Computed values

r2SCAN+U run on MnRbP2O7 (P21/c) finished: distance between the nearest phosphorus and oxygen atoms = 1.48 Å, distance between the nearest manganese and oxygen atoms = 1.91 Å, distance between the nearest rubidium and oxygen atoms = 2.86 Å
r2SCAN run on Zn2LaSrSi2 (P-3m1) finished: distance between the nearest zinc and silicon atoms = 2.44 Å, distance between the nearest lanthanum and zinc atoms = 3.23 Å, distance between the nearest strontium and silicon atoms = 3.37 Å
r2SCAN+rVV10 run on K5AmTaP4 (Cc) finished: distance between the nearest tantalum and phosphorus atoms = 2.39 Å, distance between the nearest americium and phosphorus atoms = 2.99 Å, distance between the nearest potassium and phosphorus atoms = 3.14 Å
r2SCAN+rVV10 run on C20H24CdCl2N4O10 (P-1) finished: distance between the nearest hydrogen and carbon atoms = 1.08 Å, distance between the nearest carbon and oxygen atoms = 1.27 Å, distance between the nearest nitrogen and carbon atoms = 1.32 Å, distance between the nearest oxygen and chlorine atoms = 1.44 Å, distance between the nearest cadmium and oxygen atoms = 2.23 Å
r2SCAN+rVV10 run on WK3S4 (Pnma) finished: distance between the nearest tungsten and sulfur atoms = 2.23 Å, distance between the nearest potassium and sulfur atoms = 3.09 Å
r2SCAN run on W4U4Li2O25 (C2/c) finished: distance between the nearest tungsten and oxygen atoms = 1.71 Å, distance between the nearest uranium and oxygen atoms = 1.80 Å, distance between the nearest lithium and oxygen atoms = 1.98 Å
r2SCAN run on PdScSb (P63mc) finished: distance between the nearest palladium and antimony atoms = 2.71 Å, distance between the nearest scandium and palladium atoms = 2.79 Å
r2SCAN run on Ga2Rh2ScLa (P-3m1) finished: distance between the nearest rhodium and gallium atoms = 2.58 Å, distance between the nearest scandium and rhodium atoms = 2.71 Å, distance between the nearest lanthanum and gallium atoms = 3.23 Å
r2SCAN run on Ru2Tm5 (C2/c) finished: distance between the nearest thulium and ruthenium atoms = 2.68 Å
r2SCAN+rVV10 run on KI2 (I4/mmm) finished: first-neighbor distance r(I–I) = 2.88 Å, distance between the nearest potassium and iodine atoms = 3.49 Å
r2SCAN+rVV10 run on Tl3CeSb2Se6 (C2/m) finished: distance between the nearest antimony and selenium atoms = 2.87 Å, distance between the nearest cerium and selenium atoms = 2.96 Å, distance between the nearest thallium and selenium atoms = 3.23 Å
r2SCAN+rVV10 run on Rb4SnSiTe6 (P1) finished: distance between the nearest silicon and tellurium atoms = 2.47 Å, distance between the nearest tin and tellurium atoms = 2.69 Å, distance between the nearest rubidium and tellurium atoms = 3.61 Å
r2SCAN run on WYbN3 (C2/c) finished: distance between the nearest tungsten and nitrogen atoms = 1.79 Å, distance between the nearest ytterbium and nitrogen atoms = 2.25 Å
r2SCAN run on Al5InSr3Ba2 (P-6m2) finished: first-neighbor distance r(Al–Al) = 2.72 Å, distance between the nearest strontium and aluminum atoms = 3.45 Å, distance between the nearest barium and aluminum atoms = 3.48 Å, distance between the nearest strontium and indium atoms = 3.48 Å
r2SCAN run on Al5ZnCo4 (P4/mmm) finished: distance between the nearest cobalt and aluminum atoms = 2.41 Å, distance between the nearest zinc and aluminum atoms = 2.68 Å
r2SCAN run on ordered LaMg0.8Zn0.2 (P4/mmm) finished: distance between the nearest lanthanum and zinc atoms = 3.25 Å, distance between the nearest lanthanum and magnesium atoms = 3.43 Å
r2SCAN run on Ba2Ir2Si2B (C2/m) finished: distance between the nearest iridium and boron atoms = 1.95 Å, distance between the nearest iridium and silicon atoms = 2.38 Å, distance between the nearest barium and boron atoms = 3.07 Å
r2SCAN run on V2CeSrO8 (I-4m2) finished: distance between the nearest vanadium and oxygen atoms = 1.71 Å, distance between the nearest cerium and oxygen atoms = 2.37 Å, distance between the nearest strontium and oxygen atoms = 2.45 Å
r2SCAN+rVV10 run on PdBa6As2N (P21/c) finished: distance between the nearest barium and nitrogen atoms = 2.71 Å, distance between the nearest barium and palladium atoms = 3.10 Å, distance between the nearest barium and arsenic atoms = 3.27 Å
r2SCAN run on ZnAu2CuSc4 (R-3m) finished: distance between the nearest scandium and copper atoms = 2.83 Å, distance between the nearest scandium and gold atoms = 2.86 Å, distance between the nearest scandium and zinc atoms = 2.91 Å
r2SCAN+rVV10 run on C10H10ClFN2OS (P-1) finished: distance between the nearest hydrogen and nitrogen atoms = 1.03 Å, distance between the nearest carbon and hydrogen atoms = 1.08 Å, distance between the nearest carbon and oxygen atoms = 1.23 Å, distance between the nearest carbon and nitrogen atoms = 1.34 Å, distance between the nearest carbon and fluorine atoms = 1.35 Å, first-neighbor distance r(C–C) = 1.38 Å
r2SCAN+U run on Fe2LaCaO6 (Pmn21) finished: distance between the nearest iron and oxygen atoms = 1.96 Å, distance between the nearest calcium and oxygen atoms = 2.38 Å, distance between the nearest lanthanum and oxygen atoms = 2.42 Å
r2SCAN run on BeGdCsF6 (P21/m) finished: distance between the nearest beryllium and fluorine atoms = 1.55 Å, distance between the nearest gadolinium and fluorine atoms = 2.30 Å, distance between the nearest cesium and fluorine atoms = 2.98 Å
r2SCAN+rVV10 run on AcYK2Te4 (P2/m) finished: distance between the nearest yttrium and tellurium atoms = 3.13 Å, distance between the nearest actinium and tellurium atoms = 3.30 Å, distance between the nearest potassium and tellurium atoms = 3.45 Å
r2SCAN+U run on Ca2MoF8 (C2/m) finished: distance between the nearest molybdenum and fluorine atoms = 1.98 Å, distance between the nearest calcium and fluorine atoms = 2.24 Å
r2SCAN run on Ca2PtAu3Ga4 (P-4m2) finished: distance between the nearest gold and gallium atoms = 2.52 Å, distance between the nearest platinum and gallium atoms = 2.55 Å, distance between the nearest calcium and gold atoms = 3.27 Å
r2SCAN run on Li2BrCl (P3m1) finished: distance between the nearest lithium and chlorine atoms = 2.36 Å, distance between the nearest lithium and bromine atoms = 2.49 Å
r2SCAN run on Ba2PdAu3Al4 (P-4m2) finished: distance between the nearest gold and aluminum atoms = 2.59 Å, distance between the nearest palladium and aluminum atoms = 2.59 Å, distance between the nearest barium and palladium atoms = 3.47 Å
r2SCAN run on IrRh4Ca2B4 (Fmmm) finished: distance between the nearest rhodium and boron atoms = 2.11 Å, distance between the nearest iridium and boron atoms = 2.14 Å, distance between the nearest calcium and boron atoms = 2.97 Å
r2SCAN+rVV10 run on NaH2ICl8 (C2/m) finished: distance between the nearest hydrogen and chlorine atoms = 1.30 Å, distance between the nearest iodine and chlorine atoms = 2.48 Å, distance between the nearest sodium and chlorine atoms = 2.76 Å
r2SCAN+rVV10 run on BaLaAgTe2Se (Cmcm) finished: distance between the nearest silver and selenium atoms = 2.73 Å, distance between the nearest silver and tellurium atoms = 2.79 Å, distance between the nearest lanthanum and selenium atoms = 3.02 Å, distance between the nearest barium and selenium atoms = 3.30 Å
r2SCAN run on Cu2Pd2Ti (C2/m) finished: first-neighbor distance r(Cu–Cu) = 2.60 Å, distance between the nearest titanium and palladium atoms = 2.60 Å